## CoRhS4 (P2_1/c)
HSE06 hybrid DFT results
theoretical band-gap energy: 0.00 eV

## Li2Dy2HfS6 (C2/m)
HSE06 hybrid DFT results
remark: 4f levels left out
theoretical band-gap energy: 2.67 eV

## Tl3NpSe3 (P2_1/m)
HSE06 hybrid DFT results
theoretical band-gap energy: 0.91 eV

## La4Fe3IrSi4 (P-4m2)
r2SCAN meta-GGA results
theoretical band-gap energy: 0.00 eV

## LaUO2(CN2) (Cm)
r2SCAN meta-GGA results
theoretical band-gap energy: 0.65 eV

## SrGa2P2 (P2/m)
HSE06 hybrid DFT results
theoretical band-gap energy: 1.03 eV

## Cu2B2SeS3 (C2)
HSE06 hybrid DFT results
theoretical band-gap energy: 2.57 eV

## Sr2SiN2 (Cmce)
HSE06 hybrid DFT results
theoretical band-gap energy: 0.00 eV

## Ca3Zn4P2 (P-62m)
r2SCAN meta-GGA results
theoretical band-gap energy: 0.00 eV

## Ba2NdWO6 (C2/m)
HSE06 hybrid DFT results
remark: 4f levels left out
theoretical band-gap energy: 0.87 eV

## CoIrSb6 (C2/m)
HSE06 hybrid DFT results
theoretical band-gap energy: 0.46 eV

## FrK(ClO4)2 (R-3m)
HSE06 hybrid DFT results
theoretical band-gap energy: 7.67 eV

## TiNbMnCo (P4mm)
r2SCAN meta-GGA results
theoretical band-gap energy: 0.00 eV

## HoAuGe (P6_3mc)
HSE06 hybrid DFT results
remark: 4f levels left out
theoretical band-gap energy: 0.00 eV

## Gd2H2Br3Cl (P3m1)
HSE06 hybrid DFT results
theoretical band-gap energy: 4.77 eV

## KLiO (Cmce)
HSE06 hybrid DFT results
theoretical band-gap energy: 4.12 eV